Calculated properties

Formula & Space group & Case & Method & Remark & Result \\
\hline
amorphous InGaZnO4 & - & Ga atom (bonded to 4 O; 3.63 Å from the defect) at interstitial H (charge +1; as a hydroxyl; nearest metals Ga at 2.6 Å, In at 2.6 Å, Zn at 2.6 Å, Zn at 2.9 Å and Ga at 3.2 Å) & HSE06 on r2SCAN geometries & such values missed their lab check; a learned potential made the glass; includes a lasting rearrangement of the glass & quadrupole coupling C_Q of ⁷¹Ga -12.2 MHz \\
the reaction IrH(PF3)4(g) + 23/2 H2O(g) → Ir(s) + 23/4 O2(g) + 4 PH3(g) + 12 HF(g) & - & - & RPBE//rev-vdW-DF2 & this method missed its lab check, putting depositions too far uphill & electronic reaction energy 32.93 eV; reaction free energy with each gas at 1 bar (200 °C) 25.04 eV; reaction free energy with each gas at 1 bar (300 °C) 23.70 eV; reaction free energy with each gas at 1 bar (400 °C) 22.35 eV \\
α-quartz silicon dioxide & #154 & vacancy–fluorine defect pair (VSi–FO), charge state -2, total spin 1/2, approximate point group C1 & PBEsol on HSE06 geometries & HSE06, which gave the structure, may spread the hole too far & net spin on all the F atoms 0.00 electrons; net spin on all the O atoms 0.97 electrons; net spin on all the Si atoms 0.03 electrons \\
individual Cl atom on the (100) surface of Cu & - & - & r2SCAN+rVV10 & this method missed its lab check on barriers & hopping diffusion barrier in the easiest direction 0.121 eV \\
gaseous Si(CH2Ph)Cl3⁺ & - & doublet, cation of: (benzyl)trichlorosilane & ωB97X-D3(BJ) & - & Hirshfeld charge on the Si atom 0.38 e; Hirshfeld charge on the benzyl ligand 0.75 e; least positive Hirshfeld charge on one Cl atom -0.05 e; most positive Hirshfeld charge on one Cl atom -0.03 e; Hirshfeld spin population on the Si atom 0.05; Hirshfeld spin population on the benzyl ligand 0.92 \\
clean Mo(110) & - & HfCl4 adsorbed on a full inhibitor layer of 3-hexyne (bound by hexyne → C6H9* + ½ H2; 3.3 per nm²), A = 1.54 nm², P = 10 Pa & transition-state theory on rev-vdW-DF2//r2SCAN+rVV10 & not checked against measurements; with estimated vibrations & log10 of the equilibrium fractional coverage by the intact molecule, ignoring reactions (250 °C) -9.4 \\
*SiCl2OH → *SiClOH + *Cl on t-WSi2(112) (tetragonal phase, Si-terminated) & - & - & rev-vdW-DF2 & the saddle is mainly another motion than the bond's breaking & Si-Cl distance in the transition state (breaking bond) 2.22 Å; magnitude of the transition state's imaginary frequency (rigid slab) 52 cm-1; net Bader charge on the adsorbate in the transition state -0.41 e; zero-point correction to the forward barrier 0.00 eV \\
gas-phase dissociative electron attachment e⁻ + Zn(acac) → Zn + acac⁻ & - & acac: acetylacetonato & ωB97M-V//ωB97X-D3(BJ) & not checked against measurements & thermochemical threshold energy at 0 K -1.08 eV \\
bare Ru(0001) & - & reaction AlCl3 → AlCl2* + Cl* at a full inhibitor layer of (dimethylamino)trimethylsilane (bound by SiMe3(NMe2) → SiC5H14N* + ½ H2; 1.9 per nm²), less one molecule per cell,, 1.57 nm² cell & r2SCAN+rVV10 & an unconfirmed saddle & Bader charge of the reacting Ru atom at the transition state -0.10 e; Bader charge of the reacting Al atom at the transition state 2.19 e; Bader charge of the reacting Cl atom at the transition state -0.67 e \\
clean Co(0001) & - & reaction Ru(EtCp)2 → C14H17Ru* + H* (by C-H scission; Ru(EtCp)2 = bis(ethylcyclopentadienyl)ruthenium) at a full inhibitor layer of (dimethylamino)trimethylsilane (bound by SiMe3(NMe2) → SiC5H14N* + ½ H2; 2.0 per nm²), less one molecule per cell,, A = 1.47 nm², P = 10 Pa & transition-state theory on r2SCAN+rVV10 & not checked against measurements; assumes that the H is carried off; the top may be a constrained point on the way into the layer; with estimated vibrations & log10 of the net rate per site in s⁻¹, ignoring competing reactions (150 °C) 0.7; log10 of the net rate per site in s⁻¹, ignoring competing reactions (250 °C) 0.5; log10 of the net rate per site in s⁻¹, ignoring competing reactions (350 °C) 0.2 \\
GeH(OH)2-GeH3 + HF reaction in water (Ge-Ge cleavage, Ge cluster model) & - & explicit solvation by 3 further H2O, 1 mol dm⁻³ etchant, by an associative mechanism & ωB97M-V/SMD//B3LYP-D4 & this method missed its lab check; the change with temperature is unreliable; ωB97M-V's barriers for Ge and SiGe are far above those from measured etch rates & Gibbs energy barrier at 80 °C (largest rise from the reactants or any minimum reached first) 152.1 kJ/mol; log10 of the Eyring rate per bond in s⁻¹ (80 °C, 1 mol/L of etchant) -9.6 \\
interstitial Zn in H-free amorphous SiOC at 9% C & - & charge q = +2, E_F − E_VBM = E_g/2, mean of the per-cell minimum-energy sites & DFT (r2SCAN) & not checked against measurements; the glass is a bond-switching model & solution energy (against bulk Zn) 2.95 eV; solution energy (against a free Zn atom) 1.48 eV \\
amorphous HfO2 with 6.7 OH per nm² & - & Cl atom (bonded to Hf, and to Hf of the surface) of intact adsorbed HfCl4, coverage 0.84 per nm² & PBEsol ΔSCF on r2SCAN+rVV10 geometries & its lab check passed, but had no case like this; one small patch, and a learned potential made the glass & core-level Cl 2p3/2 binding energy (from the vacuum level of the adsorbate-free surface, calibrated to one measured line) 203.18 eV \\
M-phase (P21/c) ZrO2 (111) film with 5 layers of metal ions and vacuum on both sides & - & bare slab subjected to a biaxial strain of -1.5% & r2SCAN+rVV10 & not checked against measurements & mean bond length of O bound to 2 cations (at the surface) 2.00 Å; mean Bader charge of O bound to 2 cations (at the surface) -1.26 e; mean bond length of O bound to 3 cations (at the surface) 2.14 Å; mean Bader charge of O bound to 3 cations (at the surface) -1.33 e; mean bond length of O bound to 4 cations (at the surface) 2.21 Å; mean Bader charge of O bound to 4 cations (at the surface) -1.35 e \\
clean (100) surface of TiN & - & tricarbonyl(1,3-cyclohexadiene)ruthenium adsorbed on a full inhibitor layer of bis(dimethylamino)dimethylsilane (bound by SiMe2(NMe2)2 → SiC4H12N* + C2H6N*; 1.1 per nm²), less one molecule per cell,, cell footprint 1.78 nm² & transition-state theory on rev-vdW-DF2//r2SCAN+rVV10 & not checked against measurements; with estimated vibrations & Arrhenius activation energy of molecular desorption (250 °C) 0.85 eV; log10 of the rate constant of molecular desorption in s⁻¹ (150 °C) 9.1; log10 of the rate constant of molecular desorption in s⁻¹ (250 °C) 11.0; log10 of the rate constant of molecular desorption in s⁻¹ (350 °C) 12.3 \\
reaction Ta(CH3)3Cl2* + Al(CH3)2Cl* → Ta(CH3)3Cl* + Al(CH3)2Cl2* on the Al-terminated Al3Ta(110) surface & - & - & RPBE//rev-vdW-DF2 & this method puts whole depositions too far uphill; an adsorbed state has a lower form, perhaps behind a barrier & reaction energy (each species adsorbed separately) -1.03 eV \\
(100)-oriented HfF4 surface & - & reaction HfI2* + 2 F* → Hf vacancy + HfF2I2(g) at a top Hf atom (originally bonded to 6 F), simulation cell with a 1.52 nm² cross-section parallel to the surface & r2SCAN+rVV10 & not checked against measurements; a state may be metastable & desorption energy of the etch product 3.43 eV \\
pair of neutral F and Pt atoms in vacuum & - & lowest-energy electronic solution found, vs. two non-interacting atoms & scalar-relativistic MP2 & not checked against measurements; lacks spin-orbit coupling, which matters here & interaction energy (1.4 Å apart) 3.320 eV; interaction energy (1.5 Å apart) -0.265 eV; interaction energy (1.6 Å apart) -2.186 eV \\
monoclinic (P21/c) ZrO2 with Ga on 12.5% of the cation sites and compensating vacancies on 3.12% of the O sites & - & clamped to the polar phase's (111) plane at +2% biaxial strain, in its own lowest orientation, one quasi-random Zr28Ga4O62 cell & DFT-PBEsol & not checked against measurements & mean static permittivity (at fixed strain) 21.9; static permittivity normal to the film (at fixed strain, with its long axis at about 55° to the film's normal, its twofold axis at about 55° to the film's normal and the normal within its obtuse angle) 22.8; mean optical permittivity 5.32; lowest principal static permittivity (at fixed strain) 19.2; middle principal static permittivity (at fixed strain) 22.7; highest principal static permittivity (at fixed strain) 23.7 \\
β-silicon nitride & #176 & phosphorus on the silicon site (PSi), charge 0, spin 1/2, about C1 symmetry, nucleus: N with 1 P at 1.68 Å and 2 Si at 1.74 to 1.76 Å, 1.68 Å from the atom with the most spin & hybrid DFT (HSE06) & this charge is never the stable one & net p spin on the atom (in its PAW sphere) 0.025 electrons \\
Si→Al substitution (Si in place of Al) at the Σ3 (111)[1-10] symmetric tilt GB in CsCl-structure IrAl & - & 0.62 nm² per solute atom & DFT-PBEsol & not checked against measurements & segregation energy from a substitutional site in bulk IrAl (negative if bound) (most stable site) -0.97 eV \\
cobalt substituted for silicon at the (110) twin boundary in MnP-structured NiSi & - & solute coverage 2.94 atoms/nm² & r2SCAN + Landauer transport & this method missed its lab check on pure metals' clean boundaries; what a magnetic solute adds depends strongly on the functional; may not be converged & specific resistance added to the clean boundary's 0.46 fΩ m²; specific resistance 1.63 fΩ m²; mean electron reflection probability 49.7 %; Landauer conductance per area 0.3043 ×10¹⁵ S/m² \\
the reaction Co(C2H5)Cl* → Co(C2H4)Cl* + H* on Al/Co-terminated CoAl(110) & - & - & rev-vdW-DF2 & the program warned about an electronic state; the barrier may be too low, as DFT didn't follow the whole path & C-H distance in the transition state (breaking bond) 1.67 Å; magnitude of the transition state's imaginary frequency (rigid slab) 730 cm-1; net Bader charge on the adsorbate in the transition state -1.03 e; zero-point correction to the forward barrier -0.11 eV \\
L12 Al3Sc & Pm-3m & Ta on Al's site & RPBE & not checked against measurements & lowest principal value of the elastic dipole (positive if it expands the crystal) 2.2 eV; middle principal value of the elastic dipole (positive if it expands the crystal) 2.2 eV; highest principal value of the elastic dipole (positive if it expands the crystal) 6.7 eV \\